Computed values

compound  space group  functional  result  experiment
Li6Cd5Se6S2  P-4m2  DFT (r2SCAN)  volume 22.9 Å³ per atom  -
lanthanum copper oxide (La5Cu2O10)  I4/mmm  DFT (PBE)  net magnetic moment 0.05 μB per atom  -
SrLaCuCoO5  Pmm2  hybrid DFT (HSE06)  calculated band gap 2.58 eV  -
V2PtN  P63/mmc  DFT (r2SCAN)  volume 11.6 Å³ per atom  -
Mg2AsN3  Cmc21  DFT (r2SCAN)  density 3.83 g/cm³; energy above competing phases -139 meV/atom; cohesive energy 4.10 eV/atom  -
calcium nickel manganese oxide (CaNi3Mn4O12)  Im-3  DFT (r2SCAN)  formation energy -1.88 eV per atom  -
cesium lead antimonide (CsPbSb)  P63mc  r2SCAN+rVV10  calculated band gap 0.43 eV  -
barium silver mercury oxide (BaAg2Hg2O4)  P4/nbm  r2SCAN+rVV10  density 8.40 g/cm³; energy above competing phases 25 meV/atom; cohesive energy 3.34 eV/atom  -
tetragonal barium molybdate(VI)  -  G0W0 with the Bethe-Salpeter equation (from r2SCAN)  calculated optical gap by G0W0 and the Bethe-Salpeter equation 4.53 eV; energy of the lowest direct exciton by G0W0 and the Bethe-Salpeter equation 4.53 eV; calculated binding energy of the exciton that the optical gap counts 2.08 eV  optical gap 4.5 eV (scheelite, powder, ball-milled 5 h at 500 rpm, crystallite size 24 nm, UV-Vis absorption)
alpha-rubidium azide  -  hybrid DFT (HSE06)  calculated least direct gap 5.51 eV; density 2.73 g/cm³; energy above competing phases -43 meV/atom  density 2.79 g/cm³
tantalum vanadium nickel silicide (Ta4V2Ni3Si3)  Amm2  DFT (r2SCAN)  volume 13.5 Å³ per atom  -
Zr3Os  Cmcm  DFT (r2SCAN)  density 9.07 g/cm³; energy above competing phases 58 meV/atom; cohesive energy 6.55 eV/atom; states at Fermi level 1.03 per eV per atom  -